First-principles data

Compound & Symmetry & Method & Remark & Enthalpy of mixing ΔH_mix from the F-43m end members GaN and FeN [meV/atom] \\
\hline
Ga3FeN4 (gallium iron nitride) & #215 & RPA@r2SCAN & not the ground state & 50.28 \\
GaFeN2 (gallium iron nitride) & #115 & PBEsol+SOC & doubtful: it includes the strain energy of another functional's geometry & 334.3 \\